{"compound": "otherwise bare Si(001)-(2×1)", "system": "reaction SiH3* → SiH2* + H* (decomposition of an adsorbed fragment; the group's H moves to a surface Si atom that is three or more bonds from its site, and its Si atom bonds to a surface Si atom that is two bonds from its site) at the two atoms of one dimer (Ge-SiH3 and Ge-H), A = 2.36 nm² per surface cell", "method": "transition-state theory on HSE06-D3(BJ)//r2SCAN+rVV10", "remark": "r2SCAN+rVV10 missed its lab check on barriers; a bare dimer is flat rather than buckled in some state; a lower path may exist; a spin crossing wasn't calculated", "log k (base 10, s⁻¹), 400 °C": 5.9, "log k (base 10, s⁻¹), 600 °C": 7.4, "log k (base 10, s⁻¹), 800 °C": 8.4, "log k (base 10, s⁻¹), 1000 °C": 9.1}
{"compound": "mono-H-terminated Si(111), one H per top-layer Si", "system": "etch step (*Si)3SiH + HF(g) + H2O(g) → (*Si)2SiHF + *SiH + H2O(g) (HF breaking the Si-Si back bond, with H2O as the proton's relay), surface area of 1.15 nm² per cell", "method": "transition-state theory on rev-vdW-DF2//r2SCAN+rVV10", "remark": "r2SCAN+rVV10 missed its lab check on barriers", "log10(k/s⁻¹) from the adsorbed state at 25 °C": -20.1, "log10(k/s⁻¹) from the adsorbed state at 250 °C": -6.9, "log10(k/s⁻¹) from the adsorbed state at 600 °C": 0.1}
{"compound": "α-cristobalite SiO2(101) with 4.9 single silanols per nm²", "system": "reaction O-SiH(NMe2)2* + N2O → O-Si(NMe2)2(OH)* + N2 (oxidant's insertion; following O-H* + SiH(NMe2)3 → O-SiH(NMe2)2* + HNMe2; the grafted Si is bonded to one O of the surface), 1.63 nm² cell", "method": "transition-state theory on ωB97M-V//r2SCAN+rVV10", "remark": "not checked against measurements", "log10(k/s⁻¹) from the adsorbed state at 300 °C": -6.6, "log10(k/s⁻¹) from the adsorbed state at 400 °C": -3.7}
{"compound": "otherwise hydrogen-terminated 4H-SiC(0001) surface with steps one bilayer high", "system": "reaction C2H5* → H* + C2H4(g) (β-hydride elimination; the group's β H atom goes to the C atom that bore the alkyl) at two neighbouring atoms of a step's edge (C-C2H5 and C-H), A = 2.62 nm² per surface cell", "method": "transition-state theory on r2SCAN+rVV10", "remark": "not checked against measurements; a lower path may exist", "log k (base 10, s⁻¹), 1100 °C": 2.5, "log k (base 10, s⁻¹), 1350 °C": 4.4, "log k (base 10, s⁻¹), 1600 °C": 5.8}
{"compound": "β-Si3N4(0001) surface with 6.0 NH2/nm² and 6.0 NH/nm²", "system": "reaction N-H* + SiH2(NHtBu)2 → N-SiH2(NHtBu)* + tBuNH2 (first ligand exchange), A = 1.50 nm² per surface cell", "method": "transition-state theory on r2SCAN+rVV10", "remark": "this method missed its lab check on barriers", "log10(k/s⁻¹) from the adsorbed state at 100 °C": -5.8, "log10(k/s⁻¹) from the adsorbed state at 200 °C": -1.9, "log10(k/s⁻¹) from the adsorbed state at 300 °C": 0.5, "log10(k/s⁻¹) from the adsorbed state at 400 °C": 2.3}
{"compound": "otherwise bare Ge(001)-(2×1)", "system": "reaction SiH3* → SiH2* + H* (decomposition of an adsorbed fragment; the group's H moves to a surface Ge atom that is bonded to its site, and its Si atom bonds to a surface Ge atom that is bonded to its site) at neighbouring atoms of two dimers in one row (Ge-SiH3 and Ge-H), A = 2.56 nm² per surface cell", "method": "transition-state theory on HSE06-D3(BJ)//r2SCAN+rVV10", "remark": "r2SCAN+rVV10 missed its lab check on barriers; a state with two lone dangling bonds may have a lower, spin-polarized form", "log k (base 10, s⁻¹), 300 °C": 7.0, "log k (base 10, s⁻¹), 400 °C": 7.7, "log k (base 10, s⁻¹), 500 °C": 8.3}
{"compound": "hydroxylated α-Al2O3 substrate, (0001) face, bridging OH site density 15.3 nm⁻²", "system": "reaction O-H* + O-AlMeCl* → (O)2AlCl* + CH4 (later ligand exchange; following O-H* + AlMe2Cl → O-AlMeCl* + CH4; the grafted Al is bonded to one O and two OH of the surface), A = 1.37 nm² per surface cell", "method": "transition-state theory on ωB97M-V//r2SCAN+rVV10", "remark": "r2SCAN+rVV10 missed its lab check on barriers", "log k (base 10, s⁻¹), 100 °C": 4.6, "log k (base 10, s⁻¹), 200 °C": 6.3, "log k (base 10, s⁻¹), 300 °C": 7.4, "log k (base 10, s⁻¹), 400 °C": 8.2}
{"compound": "hydroxylated MgO(111) at a bridging OH density of 13.1 nm⁻²", "system": "reaction OH* + aniline → NHPh* + H2O (surface group's replacement), A = 0.91 nm² per surface cell", "method": "transition-state theory on HSE06-D3(BJ)//r2SCAN+rVV10", "remark": "not checked against measurements; a lower path may exist; the product isn't quite the equation's", "log10(k/s⁻¹) from the adsorbed state at 100 °C": -23.2, "log10(k/s⁻¹) from the adsorbed state at 200 °C": -15.6, "log10(k/s⁻¹) from the adsorbed state at 300 °C": -10.7, "log10(k/s⁻¹) from the adsorbed state at 400 °C": -7.3}
{"compound": "unmodified (-111) face of monoclinic-phase ZrO2", "system": "ligand transfer O* + NbCl5 → O-NbCl4* + Cl*, which hands Cl to a top Zr atom (originally bonded to 6 O), surface area of 1.33 nm² per cell", "method": "transition-state theory on rev-vdW-DF2//r2SCAN+rVV10", "remark": "not checked against measurements; a higher saddle may lie on the way", "log10(k/s⁻¹) from the adsorbed state at 150 °C": 7.8, "log10(k/s⁻¹) from the adsorbed state at 250 °C": 8.7, "log10(k/s⁻¹) from the adsorbed state at 350 °C": 9.3}
{"compound": "Mo(110) with 0.9 F/nm² on the terrace", "system": "etch step *MoO2 + *F → MoO2F(g) (the Mo is an adatom, and takes F from the terrace), surface area of 1.12 nm² per cell", "method": "transition-state theory on RPBE//r2SCAN+rVV10", "remark": "not checked against measurements; the products lie above the transition state", "base-10 logarithm of the rate constant over the barrier, in s⁻¹, at 25 °C": 5.8, "base-10 logarithm of the rate constant over the barrier, in s⁻¹, at 250 °C": 8.8, "base-10 logarithm of the rate constant over the barrier, in s⁻¹, at 600 °C": 10.4}